Calculated properties

The reaction Si-H + H2O → Si-OH + H2 of one molecule with one Si-H bond in hydrogenated amorphous silicon carbide (a-SiC:H, 42 at.% H, Si40C44H60 cell) (at one 1.49 Å bond selected for a low transition-state energy, attacked Si coordinated by H (1.49 Å) and three C (1.86, 1.90 and 1.92 Å), leaving H by 1 Si) was studied in PBE0-D3(BJ) on r2SCAN+rVV10 geometries (remark: the same calculation in r2SCAN+rVV10 missed its lab check on reaction energies; the glass is a bond-switching model), where its net reaction energy (zero at infinitely separated molecule and glass, byproduct evolved as free gas, exothermic negative) equals -0.86 eV.